We ran r²SCAN on Ti2Co3Cu (space group R-3m) (remark: doubtful: the cells may be in different spin or electronic states, so their differences needn't come from the stated change) and found that its formation energy is -0.19 eV per atom. We ran r2SCAN+SOC on Sc2Si3Ge (space group R-3m) and found that its formation energy is -0.22 eV per atom. We ran PBEsol+D3(BJ) on MgHg2Be3S6 (space group Cm) (remark: doubtful: it includes the strain energy of another functional's geometry) and found that its formation energy is -0.85 eV per atom. When MgIn2GeO6 (space group R-3) is calculated with r²SCAN, the formation energy is -2.05 eV per atom. We ran r²SCAN on SnGa2MgO6 (space group R3) and found that its formation energy is -2.18 eV per atom. We ran r²SCAN on Hg4Se2STe (space group Pm) and found that its formation energy is -0.21 eV per atom. When Al2Ga3AsSb4 (space group R3m) is calculated with HSE06, the formation energy is -0.28 eV per atom. When TiZrGe (space group P-62m) is calculated with HSE06 (remark: doubtful: it includes the strain energy of another functional's geometry), the formation energy is -0.85 eV per atom. When K2PbSe2O8 (space group R-3m) is calculated with rVV10 (remark: doubtful: it includes the strain energy of another functional's geometry), the formation energy is -1.31 eV per atom. We ran PBEsol on InTlBa2Br5Cl (space group P1) and found that its formation energy is -1.73 eV per atom. We ran LDA on MnPtTe4 (space group P2/m) (remark: not the ground state; doubtful: it includes the strain energy of another functional's geometry) and found that its formation energy is -0.18 eV per atom. When PbGe3Si6 (space group Imm2) is calculated with LDA (remark: doubtful: it includes the strain energy of another functional's geometry), the formation energy is 0.11 eV per atom.